Computed values

compound, system, theory, remark, result
α-cristobalite SiO2(101) slab terminated with Cl at an areal density of 4.9 nm⁻², "etch step (*O)2SiCl2 + HF(g) → (*O)SiCl2F + *OH (HF breaking the Si-O back bond; once the site has reacted with 1 HCl), A_cell = 1.63 nm²", HSE06-D3(BJ)//r²SCAN+rVV10, r2SCAN+rVV10 missed its lab check on barriers, "E_act (adsorbed reactants → TS) 1.39 eV; E_TS (relative to separated reactants) 1.21 eV; E_a,rev 0.88 eV; overall activation energy (maximum energy increase from any state to any subsequent state) 1.39 eV"
Si(111) with one Cl on each top Si atom, "etch step (*Si)3SiCl + H(g) → (*Si)2SiHCl + *Si• (H• breaking the Si-Si back bond), 1.15 nm² slab cell", HSE06-D3(BJ)//r²SCAN+rVV10 with a ωB97M-V cluster correction, r2SCAN+rVV10 missed its lab check on barriers; semilocal DFT tends to lower or remove radicals' barriers; the saddle may be that of another motion, E(TS) − E(adsorbed state) 0.31 eV; E_TS relative to the separated reactants 0.33 eV; reverse reaction barrier 0.87 eV; overall energy barrier (largest energy rise from any state to any later state) 0.33 eV
otherwise clean Ge(001)-2×1, "reaction CH2* → CH* + H* (decomposition of an adsorbed fragment; the group's H moves to a surface Ge atom that is bonded to its site) bridging neighbouring atoms of two dimers in one row (Ge and Ge), 2.56 nm² cell", r²SCAN+rVV10, this method missed its lab check on barriers; the surface rearranged as it relaxed, barrier height 2.76 eV
clean Ag(111), "reaction H2 → H* + H* (dissociative adsorption), in-plane supercell area 1.15 nm²", r²SCAN+rVV10, this method missed its lab check on barriers, "barrier height referenced to the adsorbed state 1.10 eV; TS energy vs. separated reactants 1.06 eV; E_a,rev 0.53 eV; overall activation energy, largest rise from any state to a later one 1.10 eV"
"clean Si(001)-2×1, with its top layer of As", "reaction In (adatom) + As (top layer) → In (top layer) + As (adatom) (an adatom's exchange into the top layer), 2.36 nm² cell", r²SCAN+rVV10, not checked against measurements; a higher saddle may lie on the way, "barrier height 1.49 eV; E_a,rev 0.72 eV"
pristine amorphous Al2O3, "etch step *AlCl2 + HCl(g) → *AlCl2-Cl + H (on 1 O) (HCl splitting its H-Cl bond; once the site has reacted with 2 HCl), at a site with one Al that starts bonded to O at 1.84, O at 1.87, O at 1.90, Cl at 2.12 and Cl at 2.39 Å, 1.11 nm² cell", r²SCAN+rVV10, not checked against measurements; a barrierless path may exist; a higher saddle may lie on the way; a lower path may exist; one patch of a glass that a learned potential made, "E_act (adsorbed reactants → TS) 0.66 eV; E_TS (relative to separated reactants) -0.12 eV; E_a,rev 0.69 eV"
Si0.5Ge0.5(100)-(2×1):H (one H per dimer atom), "etch step (*Ge)GeH3 → *GeH + GeH2(g) (GeH2 leaving; once the site has reacted with 2 H2), A_cell = 1.22 nm²", rev-vdW-DF2//r²SCAN+rVV10, r2SCAN+rVV10 missed its lab check on barriers; a lower path may exist; one random arrangement of the alloy; the products lie above the transition state; the saddle covers only part of the step, "ΔE‡ 1.28 eV; overall energy barrier (largest increase from any state to a subsequent one, including desorption) 2.00 eV"
β-Si3N4(0001) surface with 6.0 NH2 and 6.0 NH groups per nm², "etch step (*N)2(*NH)SiF + HF(g) + iPrOH(g) → (*N)2SiF2···*NH2 + CH3(CH(CH3)(OH))(g) (HF adding across the Si-N back bond (to *NH), with iPrOH as the proton's relay), 1.50 nm² slab cell", ωB97M-V//r²SCAN+rVV10, r2SCAN+rVV10 missed its lab check on barriers, "E(TS) − E(adsorbed state) 1.46 eV; E_TS relative to the separated reactants 0.17 eV; activation energy of the reverse reaction, measured from the adsorbed products 0.67 eV; overall barrier including desorption (largest rise from any state to a later one) 1.51 eV"